formula  symmetry  functional  remark  E<sub>f</sub> [eV atom⁻¹]
AgAu<sub>3</sub>Hg<sub>4</sub>S<sub>4</sub>  P-1, triclinic  SOGGA  doubtful: it includes the strain energy of another functional's geometry  -0.1
Ga<sub>4</sub>Ir<sub>3</sub>Pt  P4/mmm, tetragonal  DFT (r2SCAN)  -  -0.5
ordered Hf<sub>0.5</sub>Ti<sub>1.5</sub>VTa<sub>2</sub>C<sub>5</sub>  Pm, monoclinic  DFT (PBEsol)  -  -0.7
B19 IrW  Pmma, orthorhombic  r²SCAN+rVV10  doubtful: it includes the strain energy of another functional's geometry  -0.3